Computed values

TiSn₂S₆ (#12), two-dimensional crystal, 2 layers
functional: LDA
ionisation energy: 6.49 eV

Sr₂CdHg (#225)
functional: LDA
density of states within about 0.4 eV of the Fermi energy: 0.640 states/eV per atom
enthalpy of mixing ΔH_mix from the Pm3̄m end members SrCd and SrHg: 3.272 meV atom⁻¹

rock-salt hafnium nitride, O substituting for N (O_N), 1 in 27
functional: r2SCAN
remark: doubtful
ΔE_sub: -0.84 eV

NiAs-type IrSn, (101̄0) surface, 3.5 Å film
functional: r2SCAN
work function Φ: 4.64 eV

WGeSi (#38), In substituting for Ge (In_Ge) (next to 5 Ge and 5 W), 1 in 8
functional: r2SCAN
ΔE_sub: 1.06 eV

MgMn₆AlGa₂As₃ (#187)
functional: PBE
density of states within about 0.4 eV of the Fermi energy: 0.615 states/eV per atom
degree of spin polarisation around EF: -12.10 %
maximum local spin moment: 2.190 μ_B
enthalpy of mixing ΔH_mix from the P6̄m2 end members MgMn₆Ga₃As₃ and MgMn₆Al₃As₃: 2.774 meV atom⁻¹

BiPd (P63/mmc)
functional: PBE
density of states within about 0.2 eV of the Fermi energy: 0.467 states/eV per atom

ScInSiGeO₇ (#1)
functional: HSE06
remark: doubtful: it includes the strain energy of another functional's geometry
enthalpy of mixing ΔH_mix from the C2 end members ScInSi₂O₇ and ScInGe₂O₇: 4.450 meV atom⁻¹